We ran optB86b-vdW on r2SCAN geometries on a Co atom occupying a Si lattice site in TiSi (titanium monosilicide) (Pnma, orthorhombic) (remark: not checked against measurements) and found that its Co impurity formation energy, referenced to bulk Co and bulk Si is 1.09 eV.

When an isolated Y atom dissolved in a-SiOC (9% C, no H) (charge state 0, averaged over the lowest-energy site in each cell) is calculated with HSE06 on r2SCAN geometries (remark: not checked against measurements; the glass is a bond-switching model), the solution energy relative to a free Y atom is -4.38 eV.

When an extra Si atom in amorphous TaN (relaxed from the largest voids, mean over sites) is calculated with PBEsol on r2SCAN geometries (remark: not checked against measurements; a learned potential made the glass; the glass settled further at some sites; an estimate, as the glass settled further at some sites), the solution energy referenced to bulk Si is 0.29 eV.

We ran RPBE on r2SCAN geometries on a Mn interstitial in Hf (hafnium) (P63/mmc, hexagonal) (remark: not checked against measurements) and found that its solution energy of Mn relative to bulk Mn is 1.89 eV.

When one N2 molecule in Y2O3 in the amorphous state (site of lowest insertion energy in one supercell, nearest atom of the unperturbed glass 1.73 Å from its center, tightest contact N–O 2.33 Å) is calculated with PBE0-D3(BJ) on r2SCAN+rVV10 geometries (remark: not checked against measurements; a learned potential made the glass; bonds of the glass change), the E_sol (vs. free gas, < 0 if bound) is 0.82 eV.

When interstitial Li in Ni3Si (Pm-3m) is calculated with r²SCAN (remark: not checked against measurements), the solution energy of Li relative to bulk Li is 3.71 eV.

When a vanadium atom occupying an Al lattice site in AlMo3 (Pm-3n, cubic) is calculated with RPBE on r2SCAN geometries (remark: not checked against measurements), the V impurity formation energy, referenced to bulk V and bulk Al is 1.08 eV.

When N bound to the P vacancy in MoP (molybdenum phosphide) (P-6m2, hexagonal) (relative to the defect-free crystal, N adjacent to 6 Mo, NH3 as N source and H2 as by-product, pure P as reservoir for the removed P) is calculated with r2SCAN+rVV10 on rescaled r2SCAN geometries (remark: not checked against measurements), the E_sol (no ZPE) is 3.05 eV and the E_sol incl. r2SCAN ZPE is 2.58 eV.

When Sn on Mo's site in Mo3Si (Pm-3n) is calculated with PBEsol on r2SCAN geometries (remark: not checked against measurements), the Sn impurity formation energy, referenced to bulk Sn and bulk Mo is 3.23 eV.

We ran rev-vdW-DF2 on r2SCAN+rVV10 geometries on one Ne atom in ZrSiO4 in the amorphous state (site of lowest insertion energy in one supercell, nearest atom of the unperturbed glass 2.55 Å from its center, tightest contact Ne–O 2.64 Å) (remark: not checked against measurements; a learned potential made the glass) and found that its E_sol (vs. free gas, < 0 if bound) is 0.05 eV.

We ran PBEsol on r2SCAN geometries on a Cr atom occupying an Al lattice site in AlSc (Pm-3m, cubic) (Δμi ≤ 0 and vacancy E_f ≥ 0 as the only bounds on the rich limits, no limits from other compounds) (remark: not checked against measurements) and found that its defect formation energy of dissolved Cr, Sc-rich chemical potentials, bulk Cr reference is 0.37 eV and its defect formation energy of dissolved Cr, Al-rich chemical potentials, bulk Cr reference is 1.31 eV.

We ran PBEsol on r2SCAN geometries on interstitial Bi in amorphous W36Si14N50 (seeded in the largest open-volume sites and relaxed, site-averaged) (remark: not checked against measurements; a learned potential made the glass; an estimate, as the glass settled further at some sites; the glass settled further at some sites) and found that its solution energy referenced to bulk Bi is 1.08 eV.

When a Zn atom occupying a N lattice site in TaN (tantalum nitride) (P-6m2, hexagonal) (Δμi ≤ 0 and vacancy E_f ≥ 0 as the only bounds on the rich limits, no limits from other compounds) is calculated with r²SCAN (remark: not checked against measurements; may not be converged with the cell's size), the defect formation energy of dissolved Zn, Ta-rich chemical potentials, bulk Zn reference is 6.93 eV and the defect formation energy of dissolved Zn, N-rich chemical potentials, bulk Zn reference is 9.58 eV.

We ran PBEsol on rescaled r2SCAN geometries on B trapped at a vacancy of Nb in NbSi2 (P6222) (B next to 4 Si, including the vacancy's formation, B taken from α-rhombohedral B, removed Nb referred to the pure element) (remark: not checked against measurements) and found that its E_sol (no ZPE) is 4.37 eV.

We ran r²SCAN on Cl bound to the Ir vacancy in IrO2 (iridium oxide) (P42/mnm, tetragonal) (Cl neighboring 4 O, incl. Ir vacancy formation, μ_Cl from Cl2(g), μ_Ir from pure Ir) (remark: not checked against measurements) and found that its E_sol (no ZPE) is 6.13 eV and its E_sol (with ZPE) is 6.16 eV.

When Sc on Ti's site in TiSi2 (Fddd) is calculated with RPBE on r2SCAN geometries (remark: not checked against measurements), the Sc impurity formation energy, referenced to bulk Sc and bulk Ti is 0.80 eV.